{"compound": "trigonal Ta2C (tantalum hemicarbide)", "space_group": "P-3m1", "system": "nitrogen interstitial, in equilibrium with NH3 and H2 at 1 bar each, compound phases excluded", "method": "r2SCAN+rVV10 on rescaled r2SCAN geometries", "remark": "not checked against measurements; beyond the dilute limit, so only a formal value", "log10 of the nitrogen solubility (atoms per host atom) at 100 °C": 9.5, "log10 of the nitrogen solubility (atoms per host atom) at 400 °C": 5.6, "log10 of the nitrogen solubility (atoms per host atom) at 800 °C": 4.0}
{"compound": "alpha-quartz silicon dioxide", "system": "lithium–nitrogen complex (Li_i–N_O), charge +1, spin 1/2, about C1 symmetry, nucleus: Si with 3 O at 1.60 to 1.61 Å and 1 N at 1.73 Å, 1.73 Å from the atom with the most spin", "method": "DFT-HSE06", "remark": "the isotropic part lacks core polarization", "weakest principal silicon-29 hyperfine coupling [MHz]": 33.4, "middle principal silicon-29 HFC value by magnitude [MHz]": 34.9, "²⁹Si HF tensor principal value A_ii (largest in magnitude) [MHz]": 35.4}
{"compound": "added nitrogen atom in amorphous Ru80P20", "system": "before zero-point correction, for one supercell, atom in its lowest-energy position 1.94 Å, 1.97 Å, 2.00 Å and 2.02 Å from four nearby Ru atoms", "method": "DFT-r2SCAN", "remark": "not checked against measurements; a learned potential made the glass", "dissolution energy per atom from gaseous N2 at the most stable site [eV]": 0.35}
{"compound": "the gas-phase abstraction Si(CH3)4 + H → Si(CH2)(CH3)3 + H2", "method": "CCSD(T)//ωB97X-D3(BJ)", "298 K reaction enthalpy [kJ/mol]": -12.3}
{"compound": "amorphous In-Zn-O with In:Zn = 5:1", "system": "O atom (neighbours Zn at 1.99 Å (which has 4 O), In at 2.10 Å (5 O), In at 2.20 Å (5 O), In at 2.38 Å (5 O); 3.97 Å from the defect) at an O vacancy (charge +2; the missing O was bonded to 4 In; nearest metals In at 2.2 Å, In at 2.2 Å, In at 2.4 Å, In at 2.4 Å and In at 3.0 Å)", "method": "HSE06 ΔSCF on r2SCAN geometries", "remark": "not checked against measurements; a learned potential made the glass; without the cell's charged background, about 0.2 eV higher per unit of positive charge", "oxygen 1s core-level binding energy minus its mean value in the film without defects [eV]": 0.70}
{"compound": "bare (100) face of TiN", "system": "C atom (in C3H9Si; bonded to 3 H and Si; one of 3 alike) of the adsorbed product of the step SiMe3(NHSiMe3) → SiMe3* + NHSiMe3*, 0.86 nm⁻² coverage", "method": "r2SCAN on r2SCAN+rVV10 geometries", "remark": "the program warned about the relaxation's electronic state; the product may have lower forms", "C Bader charge (ground state) [e]": -0.76, "full span of initial-state C 1s XPS shifts within the set of like atoms (highest − lowest) [eV]": 0.15}
{"compound": "the reaction H2* → 2 H* on Ru(10-15) precovered with 2.4 Me-amd per nm²", "system": "1.69 nm² cell, Me-amd: N,N'-dimethylacetamidinate", "method": "r2SCAN+rVV10//rev-vdW-DF2", "remark": "the same calculation in rev-vdW-DF2 missed its lab check on clean surfaces' barriers; any barrier to entering the layer is left out", "apparent activation energy relative to the gas-phase reactant [eV]": -0.37}
{"compound": "bare θ-TaN(0001), ending in Ta", "system": "C atom (in C5HF6O2; bonded to H and 2 C, and to 2 Ta of the surface) of reacted hexafluoroacetylacetone (enol) (split into C5HF6O2 (on Ta) and H (on Ta)), 1.12 nm⁻² coverage", "method": "PBEsol ΔSCF on r2SCAN+rVV10 geometries", "remark": "its lab check passed, but had no case like this; the surface is metastable, as it has a lower form; other products may be lower", "binding energy of the C 1s photoemission line (zero at the Fermi level, calibrated using one measured line) [eV]": 284.83}
{"compound": "orthorhombic IrSi (iridium monosilicide)", "space_group": "Pnma", "system": "Br at a vacancy trap on the Ir sublattice, Br neighboring 6 Si and 1 Ir, vacancy creation included, reference states: Br2(g) for added Br, elemental iridium for removed Ir", "method": "DFT-r2SCAN", "remark": "not checked against measurements", "solution energy without ZPE correction [eV]": 4.26, "zero-point-corrected energy of solution ΔE_sol [eV]": 4.29}
{"compound": "surface-hydroxylated m-HfO2(001) (7.6 OH_br/nm²)", "system": "surface O atom (bonded to H and 2 Hf; donating an H bond to F; 0.2 Å below the adsorbate-free surface's top heavy atom) beside reacted F2 (split into 2 × F (on Hf)), 0.95 nm⁻² coverage", "method": "PBEsol ΔSCF on r2SCAN+rVV10 geometries", "remark": "its lab check passed, but had no case like this; other products may be lower", "BE(O 1s) relative to E_vac of the surface prior to adsorption (single-line experimental calibration) [eV]": 536.73, "XPS chemical shift of O 1s from the substrate component [eV]": 1.32}
{"compound": "interstitial O near the orthorhombic HfO2(100)/amorphous SiO2 interface", "system": "0.1 Å into the orthorhombic HfO2 from interface 1, bonded to 1 Hf + 1 O at charge +1, bonded to 1 Hf + 1 Si at charge -2", "method": "TASK", "remark": "one site in one model; a metastable level in HSE06; the same calculation in HSE06 missed its lab check", "E(0/-1) − E_v, orthorhombic HfO2 [eV]": 1.74, "E(-1/-2) − E_v, orthorhombic HfO2 [eV]": 0.60}
{"compound": "monoclinic InGaZnO4 (IGZO)", "space_group": "P2/m", "system": "tungsten-for-gallium substitution, Ga and Zn ordered in rows, charge +1, spin 1, about Cs symmetry, nucleus: Ga with 5 O at 1.86 to 2.17 Å, 3.36 Å from the atom with the most spin, mean of 2 alike", "method": "DD-PBE0 on HSE06 geometries", "remark": "the sign means little, as η is near 1", "e²qQ/h for ⁶⁹Ga [MHz]": -14.1}